Simulation summary

1. amorphous InGaZnO4 with 6.9 OH groups/nm², surface Ga atom (bonded to 5 O; 4.4 Å below the adsorbate-free surface's top heavy atom) beside intact adsorbed MgCp2, coverage 0.86 per nm²: PBEsol ΔSCF on r²SCAN+rVV10 geometries (remark: its lab check passed, but had no case like this; one small patch, and a learned potential made the glass; the surface is metastable, as it has a lower form; partly dissociated, with a bond stretched by over 18%; its calibration, in a metal, may not carry over; a bond of the surface opens) binding energy E_b of the gallium 2p3/2 level with respect to the vacuum level of the surface without adsorbates (calibrated to one measured line) 1121.74 eV